First-principles data

[r2SCAN meta-GGA] neodymium gallium borate (NdGa3(BO3)4) (#155): average on-site IFC (Nd) = 231 N/m, average on-site IFC (Ga) = 276 N/m, average on-site IFC (B) = 622 N/m, average on-site IFC (O) = 353 N/m
[r2SCAN + SOC] ordered CdSe0.25S0.75 (#160), holes: S (300 K, doping 1e+18 cm⁻³) = 452 μV K⁻¹, S (300 K, doping 1e+19 cm⁻³) = 256 μV K⁻¹, S (300 K, doping 1e+20 cm⁻³) = 86 μV K⁻¹, S (300 K, doping 1e+21 cm⁻³) = 35 μV K⁻¹
[r2SCAN+rVV10] K4Y3SbSe8 (#166): rms atomic displacement of potassium per Cartesian direction at 298 K = 0.127 Å, rms atomic displacement of yttrium per Cartesian direction at 298 K = 0.095 Å, rms atomic displacement of antimony per Cartesian direction at 298 K = 0.103 Å, rms atomic displacement of selenium per Cartesian direction at 298 K = 0.099 Å
[r2SCAN meta-GGA] BaSr2Y6O12 (P-6): u_rms,∥c(O, 298 K) = 0.075 Å, root-mean-square displacement of oxygen perpendicular to the c axis at 298 K = 0.093 Å